Simulation summary

Crystal & Symmetry & Case & Method & Formation energy [eV per atom] \\
\hline
KCaPt6B2 & P6/mmm & - & r2SCAN+rVV10 & -0.53 \\
NbCd$_7$Sn$_8$Sb$_8$As$_8$ & P1, No. 1 & - & r2SCAN+rVV10 & -0.06 \\
Rb2LiTlCl6 & Fm-3m & - & r2SCAN+rVV10 & -1.77 \\
PdZnIn & Cmcm, No. 63 & - & DFT (r2SCAN) & -0.45 \\
CuMgInTe$_3$ & Cm, No. 8 & - & DFT (r2SCAN) & -0.57 \\
Cu$_{16}$CoGa$_{15}$Se$_{24}$S$_8$ & P1, No. 1 & - & DFT (r2SCAN) & -0.59 \\
PbBiO(AsO$_4$) & C2/m, No. 12 & - & DFT (r2SCAN) & -1.42 \\
Sc$_5$Sb$_4$Se & I4/m, No. 87 & - & r2SCAN+rVV10 & -1.28 \\
Ti$_{16}$Ge$_{24}$Si$_8$F & P1, No. 1 & ISPIN = 1 & DFT (r2SCAN) & -0.42 \\
NaCN$_2$H (sodium hydrogen cyanamide) & Pbcm, No. 57 & - & DFT (r2SCAN) & -0.35 \\
NbMo & Pm$\bar{3}$m, No. 221 & - & DFT (r2SCAN) & -0.13 \\
Y$_2$Sc$_2$O & P4/mmm, No. 123 & - & r2SCAN+rVV10 & -1.24 \\